Calculated properties

* Ta$_{4}$Mo (R-3m), uniaxial [11-20] strain of +2.25%, laterally clamped: HISS mean density of states in a window of roughly ±0.2 eV centred on E$_{F}$ 0.800 states/eV per atom, E$_{strain}$ 8.858 meV/atom, uniaxial normal stress (compression negative) 7.282 GPa
* V$_{5}$Al (Cmmm): WC mean density of states in a window of roughly ±0.2 eV centred on E$_{F}$ 1.006 states/eV per atom
* In$_{4}$NP$_{2}$Sb (P-4m2): TM mean density of states in a window of roughly ±0.2 eV centred on E$_{F}$ 0.099 states/eV per atom
* TaWAl (Fmm2): r2SCAN mean density of states in a window of roughly ±0.2 eV centred on E$_{F}$ 0.390 states/eV per atom
* TiIrGe (P-6m2), uniaxial strain ε = +0.75% along [0001]: WC mean density of states in a window of roughly ±0.2 eV centred on E$_{F}$ 0.704 states/eV per atom, avg. Fermi velocity v$_{F}$ 3.991 10⁵ m/s
* Fe5Ga (C2/m), +0.8% uniaxial strain along [010]: LDA mean density of states in a window of roughly ±0.2 eV centred on E$_{F}$ 0.627 states/eV per atom, DOS spin polarization near E$_{F}$ 1.14 %, highest spin moment of any atom 2.312 Bohr magnetons
* Ta$_{5}$Cr (P4/mmm): PBEsol+SOC mean density of states in a window of roughly ±0.2 eV centred on E$_{F}$ 1.276 states/eV per atom
* NiGaSn (F-43m): rev-vdW-DF2 mean density of states in a window of roughly ±0.2 eV centred on E$_{F}$ 0.380 states/eV per atom, avg. Fermi velocity v$_{F}$ 8.795 10⁵ m/s